First-principles data

| Crystal | Space group | System | Method | Remark | Result |
|---|---|---|---|---|---|
| CmCo2 | Fd-3m | same lattice as CmPt2 | optPBE-vdW | - | density of states N(E) averaged over approximately EF ± 0.2 eV 1.554 states/eV per atom; spin polarization ratio near the Fermi energy -72.68 %; maximum local spin moment 6.496 Bohr magnetons |
| Sc3GeTe2 | P-3m1 | - | r2SCAN+SOC | - | density of states N(E) averaged over approximately EF ± 0.2 eV 0.426 states/eV per atom |
| B2 RhGa | Pm-3m | - | optB86b-vdW | - | density of states N(E) averaged over approximately EF ± 0.2 eV 0.433 states/eV per atom; avg. Fermi velocity vF 4.624 10⁵ m/s; direction-averaged Drude plasma frequency 5.228 eV; (ρλ)_avg over directions 13.88 10⁻¹⁶ Ω m² |
| RhCu2Al | F-43m | - | LDA | - | density of states N(E) averaged over approximately EF ± 0.2 eV 0.425 states/eV per atom; avg. Fermi velocity vF 6.586 10⁵ m/s |
| Sr2Au3Pb | R-3m | keeping the Sr2Au3Ge lattice | LDA | doubtful | density of states N(E) averaged over approximately EF ± 0.2 eV 0.395 states/eV per atom |
| TiVC | Pmn2_1 | - | PBEsol | - | density of states N(E) averaged over approximately EF ± 0.2 eV 0.534 states/eV per atom; Voigt–Reuss–Hill shear modulus 124.2 GPa; VRH Young's modulus 314.9 GPa; direction-averaged Drude plasma frequency 3.296 eV; (ρλ)_avg over directions 14.37 10⁻¹⁶ Ω m²; ν (Hill average) 0.268 |
| SbSO | I4/mmm | under uniaxial strain of +1% in the [110] direction | LDA | - | density of states N(E) averaged over approximately EF ± 0.2 eV 0.118 states/eV per atom |
| YCuAu2 | P4/mmm | - | TM | - | density of states N(E) averaged over approximately EF ± 0.2 eV 0.571 states/eV per atom; avg. Fermi velocity vF 6.083 10⁵ m/s |